Computed values

When an O atom (bonded to 2 In and 2 Zn; 3.26 Å from the defect) at interstitial H (charge +1; as a hydroxyl; nearest metals Zn at 2.5 Å, In at 2.6 Å, Zn at 2.6 Å, In at 2.8 Å and In at 3.0 Å) in underdense amorphous InGaZnO4 of density 4.75 g/cm³ is calculated with r2SCAN meta-GGA (remark: such values missed their lab check; a learned potential made the glass), the electric quadrupole coupling constant C_Q of the O-17 nucleus is -1.35 MHz and the EFG tensor asymmetry is 0.89.